First-principles data

| Crystal | Space group | Theory | Result |
|---|---|---|---|
| PrOBr | P4/nmm | r²SCAN+rVV10 | root-mean-square displacement of Pr along one axis at 0 K 0.033 angstrom; root-mean-square displacement of O along one axis at 0 K 0.054 angstrom; root-mean-square displacement of Br along one axis at 0 K 0.046 angstrom |
| lithium niobate-type ZnGeO3 | - | r²SCAN | root-mean-square displacement of Zn along one axis at 0 K 0.041 angstrom; root-mean-square displacement of Ge along one axis at 0 K 0.032 angstrom; root-mean-square displacement of O along one axis at 0 K 0.051 angstrom |